DFT results

formula, case, functional, remark, result
amorphous indium-gallium oxide (1:2 In:Ga), "O atom (bonded to 2 In and 1 Ga; 2.98 Å from the defect) at an O vacancy (charge +2; the missing O was bonded to 1 In and 2 Ga; nearest metals Ga at 1.7 Å, Ga at 2.0 Å, In at 2.5 Å, Ga at 3.0 Å and Ga at 3.0 Å)", r2SCAN, "not checked against measurements; a learned potential made the glass; without the cell's charged background, about 0.2 eV higher per unit of positive charge; with the core hole its sign may differ", initial-state ΔBE(O 1s) vs. the O mean in the defect-free film 0.11 eV; defect-induced initial-state shift in the O 1s binding energy of the same atom -0.16 eV
amorphous In-Ga-Zn oxide (In:Ga:Zn = 2:1:3), "O atom (bonded to 3 In and 1 Zn; 3.84 Å from the defect) at interstitial H (charge -1; as H on metal; nearest metals Zn at 1.7 Å, Zn at 1.9 Å, Zn at 2.5 Å, Zn at 2.8 Å and Zn at 3.1 Å)", r2SCAN, "not checked against measurements; a learned potential made the glass; usually not the lowest form at this charge; includes a lasting rearrangement of the glass; without the cell's charged background, about 0.2 eV higher per unit of positive charge; with the core hole its sign may differ", initial-state ΔBE(O 1s) vs. the O mean in the defect-free film -0.35 eV; defect-induced initial-state shift in the O 1s binding energy of the same atom -0.16 eV
amorphous In-Zn oxide (In:Zn = 1:3), "O atom (neighbours Zn at 1.90 Å (which has 4 O), Zn at 1.95 Å (4 O), Zn at 1.97 Å (4 O), Zn at 2.05 Å (4 O)), defect-free, quenched sample 7", r2SCAN, not checked against measurements; a learned potential made the glass, initial-state ΔBE(O 1s) vs. the O mean in the defect-free film -0.04 eV
"amorphous mixed oxide of indium, gallium and zinc in the atomic proportions 3:2:1", "O atom (bonded to 2 In and 2 Zn; 2.62 Å from the defect) at an O vacancy holding one H (charge -1; as H on metal; the missing O was bonded to 1 In, 2 Ga and 1 Zn; nearest metals Ga at 1.8 Å, In at 1.9 Å, Ga at 2.3 Å, Zn at 2.3 Å and Ga at 3.5 Å)", r2SCAN, "not checked against measurements; a learned potential made the glass; metals trap two of the electrons, and in HSE06 such forms are almost never as stable as charge +1; without the cell's charged background, about 0.2 eV higher per unit of positive charge; with the core hole its sign may differ", initial-state ΔBE(O 1s) vs. the O mean in the defect-free film -0.62 eV; defect-induced initial-state shift in the O 1s binding energy of the same atom -0.19 eV
amorphous indium-gallium oxide (2:1 In:Ga), "O atom (bonded to 2 In and 1 Ga; 3.58 Å from the defect) at an O vacancy (charge 0; the missing O was bonded to 1 In and 2 Ga; nearest metals In at 1.8 Å, Ga at 1.8 Å, Ga at 2.7 Å, Ga at 3.0 Å and In at 3.6 Å)", r2SCAN, not checked against measurements; a learned potential made the glass; the structure isn't a minimum in HSE06; it may ionize in a larger cell; with the core hole its sign may differ, initial-state ΔBE(O 1s) vs. the O mean in the defect-free film -0.30 eV; defect-induced initial-state shift in the O 1s binding energy of the same atom -0.05 eV
amorphous In-Ga-Zn oxide (In:Ga:Zn = 1:1:2), "O atom (bonded to 2 In and 2 Ga; to 1 In and 2 Ga without the defect; 3.05 Å from the defect) at an O vacancy (charge +2; the missing O was bonded to 1 In and 2 Zn; nearest metals Zn at 2.0 Å, Zn at 2.4 Å, In at 2.7 Å, Ga at 3.1 Å and Ga at 3.5 Å)", r2SCAN, "not checked against measurements; a learned potential made the glass; without the cell's charged background, about 0.2 eV higher per unit of positive charge; with the core hole its sign may differ", initial-state ΔBE(O 1s) vs. the O mean in the defect-free film 0.39 eV; defect-induced initial-state shift in the O 1s binding energy of the same atom -0.06 eV
amorphous indium-gallium oxide (1:1 In:Ga), "O atom (bonded to 1 In and 2 Ga; 2.58 Å from the defect) at an O vacancy (charge +2; the missing O was bonded to 3 Ga; nearest metals Ga at 2.2 Å, Ga at 2.2 Å, Ga at 2.8 Å, Ga at 2.9 Å and Ga at 3.5 Å)", r2SCAN, "not checked against measurements; a learned potential made the glass; without the cell's charged background, about 0.2 eV higher per unit of positive charge; with the core hole its sign may differ", initial-state ΔBE(O 1s) vs. the O mean in the defect-free film 0.62 eV; defect-induced initial-state shift in the O 1s binding energy of the same atom 0.09 eV
amorphous In-Ga-Zn oxide (In:Ga:Zn = 5:1:3), "O atom (bonded to 4 In; 3.09 Å from the defect) at an O vacancy holding two H (charge +2; as one H on metal and a hydroxyl; the missing O was bonded to 2 In and 2 Zn; nearest metals In at 1.9 Å, Zn at 2.1 Å, Zn at 2.2 Å, In at 2.6 Å and Zn at 3.7 Å)", r2SCAN, "not checked against measurements; a learned potential made the glass; without the cell's charged background, about 0.2 eV higher per unit of positive charge; with the core hole its sign may differ", initial-state ΔBE(O 1s) vs. the O mean in the defect-free film 0.36 eV; defect-induced initial-state shift in the O 1s binding energy of the same atom 0.15 eV
"amorphous mixed oxide of indium, gallium and zinc in the atomic proportions 4:1:1", "O atom (bonded to 4 In; 3.91 Å from the defect) at interstitial H (charge -1; as a hydroxyl; nearest metals In at 2.5 Å, In at 2.5 Å, Zn at 2.5 Å, In at 2.8 Å and In at 3.0 Å)", r2SCAN, "not checked against measurements; a learned potential made the glass; metals trap two of the electrons, and in HSE06 such forms are almost never as stable as charge +1; includes a lasting rearrangement of the glass; without the cell's charged background, about 0.2 eV higher per unit of positive charge; with the core hole its sign may differ", initial-state ΔBE(O 1s) vs. the O mean in the defect-free film 0.37 eV; defect-induced initial-state shift in the O 1s binding energy of the same atom 0.23 eV
amorphous Ga-Zn oxide (Ga:Zn = 2:1), "O atom (bonded to 1 Ga and 2 Zn; 3.26 Å from the defect) at interstitial H (charge +1; as a hydroxyl; nearest metals Ga at 2.2 Å, Ga at 2.4 Å, Ga at 2.6 Å, Ga at 3.1 Å and Zn at 3.3 Å)", r2SCAN, "not checked against measurements; a learned potential made the glass; without the cell's charged background, about 0.2 eV higher per unit of positive charge; with the core hole its sign may differ", initial-state ΔBE(O 1s) vs. the O mean in the defect-free film -0.82 eV; defect-induced initial-state shift in the O 1s binding energy of the same atom -0.04 eV
amorphous gallium-zinc oxide (5:1 Ga:Zn), "O atom (neighbours Ga at 1.80 Å (which has 4 O), Ga at 1.86 Å (6 O), Ga at 2.33 Å (5 O); 3.69 Å from the defect) at an O vacancy (charge 0; the missing O was bonded to 3 Ga; nearest metals Ga at 1.3 Å, Ga at 1.4 Å, Ga at 3.0 Å, Ga at 3.2 Å and Ga at 3.5 Å)", r2SCAN, not checked against measurements; a learned potential made the glass; includes a lasting rearrangement of the glass; with the core hole its sign may differ, initial-state ΔBE(O 1s) vs. the O mean in the defect-free film -1.07 eV; defect-induced initial-state shift in the O 1s binding energy of the same atom -1.09 eV
amorphous In-Zn oxide (In:Zn = 1:2), "O atom (bonded to 3 In and 1 Zn; 3.70 Å from the defect) at interstitial H (charge +1; as a hydroxyl; nearest metals Zn at 2.4 Å, Zn at 2.5 Å, Zn at 2.6 Å, Zn at 2.7 Å and In at 2.7 Å)", r2SCAN, "not checked against measurements; a learned potential made the glass; without the cell's charged background, about 0.2 eV higher per unit of positive charge; with the core hole its sign may differ", initial-state ΔBE(O 1s) vs. the O mean in the defect-free film 0.02 eV; defect-induced initial-state shift in the O 1s binding energy of the same atom 0.08 eV